{"compound": "wz-ZnO:Na,Sc with 8.33% Na and 8.33% Sc as percentages of all cation sites", "system": "zero stress, one Zn40Na4Sc4O48 special quasirandom structure (SQS), single-domain", "method": "LDA", "remark": "not checked against measurements", "elastic tensor component C11 [GPa]": 198, "elastic tensor component C12 [GPa]": 127, "elastic tensor component C13 [GPa]": 111, "elastic tensor component C33 [GPa]": 178, "elastic tensor component C44 [GPa]": 36}